Task: estimate the DFT (r2SCAN) result for a Ga substitutional on Ti in rutile (TiO2) (charge -1, atom: Ti with 6 O at 1.90 to 2.05 Å, 3.5 Å from the defect).
Answer: Bader charge of Ti (ground state) 2.34 e and change in the Bader charge of Ti (from the perfect crystal) -0.01 e

Task: estimate the r²SCAN on r²SCAN+rVV10 geometries result for a surface Ti atom (bonded to H and 8 Si, and to Si of the adsorbate; 0.1 Å above the adsorbate-free surface's top heavy atom; one of 3 alike) beside intact adsorbed Si2H6 on clean C54-TiSi2(001) (adsorbed at a surface density of 0.64 × 10¹⁴ per cm²) (remark: the thin slab distorts; the surface is metastable, as it has a lower form; partly dissociated, with a bond stretched by over 18%; at best metastable, as a reacted form is lower).
Answer: Bader charge of Ti (ground state) 1.31 e, Bader charge of Ti (with the core hole, counting its charge) 0.91 e and range of the initial-state Ti 2p3/2 shifts over the like atoms (highest less lowest) 0.31 eV